First-principles data

compound, space group, method, mean distance from Pd to its 4 nearest neighbours [Å]
monoclinic FeCoPd₂B₄, Pm, DFT-LDA, 2.236